ordered W$_{0.5}$Mo$_{0.5}$Si$_{2}$(0 1 0) surface in Cmmm, orthorhombic (11.7 Å thick film) was studied in vdW-DF-cx, where its work function equals 4.58 eV.
Within revPBE, a (111) film of NiAs$_{2}$ (around 10 Å in thickness) is found to have a work function of 4.71 eV.
The (110) surface of rock-salt ZnO in Fm-3m (9.1 Å film) was studied in DFT-PBEsol, where its work function equals 5.23 eV. Measurements on ZnO (P63mc) find a work function of 4.3 eV (approximate, electron transport layer).
Within DFT-r2SCAN, L10 NiFe(1 1 0) surface in P4/mmm, tetragonal (3.5 Å thick film) is found to have a work function of 4.63 eV.
Ta$_{5}$NbC$_{3}$N$_{3}$(0 1 0) surface in Amm2, orthorhombic (4.5 Å thick film) was studied in DFT-r2SCAN, where its work function equals 4.49 eV.
The (11-20) surface of RuMo in R-3m (6.9 Å film) was studied in DFT-PBE, where its work function equals 4.18 eV.
Within DFT-PBE, IrRh$_{2}$Sn(1 0 0) surface in I4/mmm, tetragonal (5.9 Å thick film) is found to have a work function of 4.65 eV.
NiCu$_{2}$(0 1 0) surface in Immm, orthorhombic (3.5 Å thick film) was studied in DFT-r2SCAN, where its work function equals 4.87 eV.
Within DFT-PBEsol, NiRu(1 0 1) surface in P4/mmm, tetragonal (10.5 Å thick film) is found to have a work function of 5.23 eV.
Within DFT-PBE, LaCuSbO(1 0 1) surface in P4/nmm, tetragonal (7.6 Å thick film) is found to have a work function of 2.51 eV.
Within DFT-PBEsol, a (110) film of ScS (thickness ~11 Å, La replacing the outermost Sc atoms) is found to have a work function of 2.19 eV.
A Cl substitutional on S in a sheet of MoS$_{2}$ (substitution level 1/24) was studied in DFT-r2SCAN (remark: doubtful), where its work function equals 4.43 eV.